Simulation summary

compound  symmetry  functional  result
NbTiI6  C2/m  r²SCAN+U+rVV10  first-neighbor distance r(Nb–I) 2.81 Å; first-neighbor distance r(Ti–I) 2.81 Å
InCe3Tl4S8  R-3m  r²SCAN+rVV10  first-neighbor distance r(In–S) 2.72 Å; first-neighbor distance r(Ce–S) 2.83 Å; first-neighbor distance r(Tl–S) 3.20 Å
Y10Ga3Si3  P-62m  r²SCAN  first-neighbor distance r(Y–Si) 2.94 Å; first-neighbor distance r(Y–Ga) 2.96 Å
Au8SnSb2  P-1  r²SCAN  first-neighbor distance r(Au–Sb) 2.72 Å; d_NN(Au–Au) 2.75 Å; first-neighbor distance r(Au–Sn) 2.83 Å
Tl2IrNaH6  P-3m1  r²SCAN  first-neighbor distance r(Ir–H) 1.67 Å; first-neighbor distance r(Na–H) 2.39 Å; first-neighbor distance r(Tl–H) 2.74 Å
BaPtAl2  Cmcm  r²SCAN  first-neighbor distance r(Pt–Al) 2.55 Å; first-neighbor distance r(Ba–Pt) 3.28 Å
C30H28N6NiO4S2  P-1  r²SCAN+rVV10  first-neighbor distance r(H–O) 0.97 Å; first-neighbor distance r(N–H) 1.01 Å; first-neighbor distance r(H–C) 1.08 Å; first-neighbor distance r(N–C) 1.30 Å; first-neighbor distance r(C–O) 1.36 Å; d_NN(C–C) 1.38 Å
Sc3As2  P4/m  r²SCAN  first-neighbor distance r(Sc–As) 2.64 Å
FeMn4Ti5  P4/mmm  r²SCAN  first-neighbor distance r(Ti–Fe) 2.58 Å; first-neighbor distance r(Ti–Mn) 2.60 Å
FrNb(AsO4)2  C2/m  r²SCAN  first-neighbor distance r(As–O) 1.63 Å; first-neighbor distance r(Nb–O) 1.95 Å; first-neighbor distance r(Fr–O) 3.20 Å
Ca3SiN3H  C2/c  r²SCAN  first-neighbor distance r(Si–N) 1.72 Å; first-neighbor distance r(Ca–N) 2.33 Å; first-neighbor distance r(Ca–H) 2.37 Å
Y2Cu2Ga  C2/c  r²SCAN  d_NN(Cu–Cu) 2.46 Å; first-neighbor distance r(Cu–Ga) 2.58 Å; first-neighbor distance r(Y–Cu) 2.93 Å